Computed values

DFT (r2SCAN) run on Ti3VO [Pm-3m, no. 221] (remark: the magnetic order is undecided) finished: net magnetization = 0.0 Bohr magnetons per atom
DFT (r2SCAN) run on Mg2Rh3Al [Cmmm, no. 65] finished: net magnetization = 0.0 Bohr magnetons per atom
DFT (r2SCAN) run on YZnGa [P6_3/mmc, no. 194] finished: net magnetization = 0.0 Bohr magnetons per atom
hybrid DFT (HSE06) run on InGa2Te3 [C2/m, no. 12] finished: net magnetization = 0.0 Bohr magnetons per atom